| crystal | space group | case | method | remark | result |
|---|---|---|---|---|---|
| YIn₃ | P6₃/mmc | - | HSE06 | doubtful | density of electronic states g(E) within roughly 0.2 eV on either side of the Fermi level 0.323 states/eV per atom |
| WP2 | Cmc21 | +6.75% shear strain between [010] and [100] | r²SCAN+SOC | - | density of electronic states g(E) within roughly 0.2 eV on either side of the Fermi level 0.170 states/eV per atom; strain energy E_s 28.55 meV atom⁻¹; shear stress component 9.114 GPa |
| Ta₂W₂CN₃ | P3m1 | - | PBEsol | - | density of electronic states g(E) within roughly 0.2 eV on either side of the Fermi level 0.255 states/eV per atom; Hill shear modulus 230.6 GPa; E_Hill 575.2 GPa; elastic tensor component C11 679.8 GPa; elastic tensor component C12 203.4 GPa; elastic tensor component C13 210.5 GPa |
| InGaTe | P3m1 | -1% [0001] uniaxial strain | vdW-DF3-opt2 | - | density of electronic states g(E) within roughly 0.2 eV on either side of the Fermi level 0.250 states/eV per atom; mean Fermi speed 7.063 10⁵ m/s |
| SrCu₃Zn₂ | P6/mmm | - | AM05 | - | density of electronic states g(E) within roughly 0.2 eV on either side of the Fermi level 0.346 states/eV per atom |
| Sc₂BiS₄ | C2/m | - | r²SCAN+SOC | - | density of electronic states g(E) within roughly 0.2 eV on either side of the Fermi level 0.154 states/eV per atom |
| HfTeSe | C2/m | - | rev-vdW-DF2 | - | density of electronic states g(E) within roughly 0.2 eV on either side of the Fermi level 0.144 states/eV per atom |
| Rb₂PdF₅ | P4/mmm | -2.4% biaxial strain parallel to (100) | rev-vdW-DF2 | doubtful: the average over energy may be far from the value at the Fermi level itself, and can even change the other way | density of electronic states g(E) within roughly 0.2 eV on either side of the Fermi level 0.087 states/eV per atom |
| Pt₃Pb | Pm-3m | keeping the Pt₃Al lattice | PBEsol | - | density of electronic states g(E) within roughly 0.2 eV on either side of the Fermi level 0.256 states/eV per atom; mean Fermi speed 3.599 10⁵ m/s |
| Nb₂Ni | Fmmm | - | HSE06 | - | density of electronic states g(E) within roughly 0.2 eV on either side of the Fermi level 0.607 states/eV per atom; mean Fermi speed 5.586 10⁵ m/s; Hill shear modulus 67.29 GPa; E_Hill 181.1 GPa; Voigt-Reuss-Hill Poisson ratio ν_VRH 0.345; polycrystalline longitudinal sound velocity 5.661 km/s |
| Ti₄CoAg | P4/mmm | - | PBEsol+SOC | - | density of electronic states g(E) within roughly 0.2 eV on either side of the Fermi level 0.668 states/eV per atom; maximum local spin moment 0.517 μ_B; maximum magnitude of the site-projected orbital moment 0.019 μ_B |
| TaS (tantalum monosulfide) | R-3m | - | AM05 | - | density of electronic states g(E) within roughly 0.2 eV on either side of the Fermi level 0.862 states/eV per atom; mean Fermi speed 5.338 10⁵ m/s |
| AuPd | P-6m2 | - | LDA | - | density of electronic states g(E) within roughly 0.2 eV on either side of the Fermi level 0.631 states/eV per atom; mean Fermi speed 5.241 10⁵ m/s; direction-averaged Drude plasma frequency 6.032 eV; ω_p (basal plane) 6.419 eV; Drude plasma frequency for light polarized along c 5.169 eV; (ρλ)_avg over directions 8.712 10⁻¹⁶ Ω m² |
| CuPd₂Sn | Fm-3m | - | r²SCAN | - | density of electronic states g(E) within roughly 0.2 eV on either side of the Fermi level 0.367 states/eV per atom; mean Fermi speed 9.619 10⁵ m/s |
| SrNiGaGe₂ | I4mm | keeping the SrNiSnGe₂ lattice | BLYP | - | density of electronic states g(E) within roughly 0.2 eV on either side of the Fermi level 0.417 states/eV per atom |
| ScAgGaSn | Pmmm | - | r²SCAN | - | density of electronic states g(E) within roughly 0.2 eV on either side of the Fermi level 0.343 states/eV per atom; mean Fermi speed 7.720 10⁵ m/s; direction-averaged Drude plasma frequency 5.680 eV; (ρλ)_avg over directions 13.45 10⁻¹⁶ Ω m² |
| A15 V₃Pt | - | +0.75% [110] uniaxial strain | r²SCAN+SOC | - | density of electronic states g(E) within roughly 0.2 eV on either side of the Fermi level 1.313 states/eV per atom; strain energy E_s 0.633 meV atom⁻¹; uniaxial stress (tension positive) 1.984 GPa |
| ZrNiCuAl | F-43m | -0.75% biaxial strain parallel to (001) | MS-PBEl | - | density of electronic states g(E) within roughly 0.2 eV on either side of the Fermi level 0.440 states/eV per atom; mean Fermi speed 3.877 10⁵ m/s; strain energy E_s 0.918 meV atom⁻¹; ⟨σ_∥⟩ (tension positive) -1.279 GPa |
| Sr3CaZn2 | P4/mmm | - | PBEsol | - | density of electronic states g(E) within roughly 0.2 eV on either side of the Fermi level 0.814 states/eV per atom; Hill shear modulus 15.62 GPa; E_Hill 37.81 GPa; elastic tensor component C11 46.38 GPa; elastic tensor component C12 8.02 GPa; elastic tensor component C13 12.91 GPa |
| NaMoCl6 | R-3 | - | OFR2 | - | density of electronic states g(E) within roughly 0.2 eV on either side of the Fermi level 0.640 states/eV per atom; spin polarisation near the Fermi level 99.99 %; maximum local spin moment 0.894 μ_B |
| Sn₃S | R-3c | - | HSE06 | - | density of electronic states g(E) within roughly 0.2 eV on either side of the Fermi level 0.444 states/eV per atom |
| SbB₄P₃As₂ | R3m | at p = 6 GPa | HSE06 | - | density of electronic states g(E) within roughly 0.2 eV on either side of the Fermi level 0.085 states/eV per atom |
| LaZnPb | P63mc | - | PBEsol | - | density of electronic states g(E) within roughly 0.2 eV on either side of the Fermi level 0.693 states/eV per atom; Hill shear modulus 26.72 GPa; E_Hill 69.28 GPa; elastic tensor component C11 105.7 GPa; elastic tensor component C12 38.58 GPa; elastic tensor component C13 51.61 GPa |
| Ca₂Pd₃In | R-3m | - | revTPSS | - | density of electronic states g(E) within roughly 0.2 eV on either side of the Fermi level 0.438 states/eV per atom |
| WCo₃Al₂ | P4/mmm | +0.75% biaxial strain parallel to (001) | MS-PBEl | - | density of electronic states g(E) within roughly 0.2 eV on either side of the Fermi level 0.403 states/eV per atom; strain energy E_s 1.761 meV atom⁻¹; ⟨σ_∥⟩ (tension positive) 3.206 GPa |
| CaLiAl | P-62m | keeping the CaMgAl lattice | LDA | doubtful | density of electronic states g(E) within roughly 0.2 eV on either side of the Fermi level 1.012 states/eV per atom |
| PdAuAgIn | I-4m2 | - | r²SCAN+SOC | - | density of electronic states g(E) within roughly 0.2 eV on either side of the Fermi level 0.359 states/eV per atom; mean Fermi speed 9.996 10⁵ m/s |
| Ir₂CuZn₅ | I4/mmm | - | LDA | doubtful: the average over energy may be far from the value at the Fermi level itself, and can even change the other way | density of electronic states g(E) within roughly 0.2 eV on either side of the Fermi level 0.365 states/eV per atom |
| 1T-niobium(IV) telluride | - | -0.5% [1-100] uniaxial strain | LDA | - | density of electronic states g(E) within roughly 0.2 eV on either side of the Fermi level 0.685 states/eV per atom; mean Fermi speed 4.281 10⁵ m/s |
| HgSb₂ | I4₁22 | - | optB88-vdW | - | density of electronic states g(E) within roughly 0.2 eV on either side of the Fermi level 0.302 states/eV per atom |
| VF₂Cl₂ | P2/c | at p = 4.5 GPa | rVV10 | - | density of electronic states g(E) within roughly 0.2 eV on either side of the Fermi level 0.656 states/eV per atom; spin polarisation near the Fermi level 100 %; maximum local spin moment 0.868 μ_B |
| La3AlO | Pm-3m | +3.38% shear strain between [110] and [001] | PBEsol | - | density of electronic states g(E) within roughly 0.2 eV on either side of the Fermi level 0.605 states/eV per atom; direction-averaged Drude plasma frequency 4.172 eV; (ρλ)_avg over directions 15.71 10⁻¹⁶ Ω m²; strain energy E_s 3.344 meV atom⁻¹; shear stress component 1.250 GPa |